Calculated properties

## ordered ScGa1.5Al0.5 (Fmmm)
r2SCAN meta-GGA results
stiffness coefficient c11: 114 GPa
stiffness coefficient c12: 58.4 GPa
stiffness coefficient c13: 60.2 GPa
stiffness coefficient c22: 175 GPa
stiffness coefficient c23: 58.3 GPa
stiffness coefficient c33: 185 GPa

## PdPtCu14 (Amm2)
r2SCAN meta-GGA results
EFG Vzz (Pd): -6.60 ×10²¹ V/m²
palladium electric field gradient (EFG) asymmetry parameter: 0.13
absolute value of the nuclear quadrupole coupling constant of palladium: 105 MHz
maximum palladium nuclear quadrupole resonance (NQR) frequency: 31.5 MHz

## scandium niobium oxide Sc11Nb3O24 (P1)
r2SCAN meta-GGA results
stiffness coefficient c11: 275 GPa
stiffness coefficient c12: 149 GPa
stiffness coefficient c13: 146 GPa
stiffness coefficient c22: 233 GPa
stiffness coefficient c23: 137 GPa
stiffness coefficient c33: 284 GPa

## FLaO4Se (C2/m)
r2SCAN meta-GGA results
stiffness coefficient c11: 85.5 GPa
stiffness coefficient c12: 20.5 GPa
stiffness coefficient c13: 39.1 GPa
stiffness coefficient c22: 143 GPa
stiffness coefficient c23: 26.0 GPa
stiffness coefficient c33: 114 GPa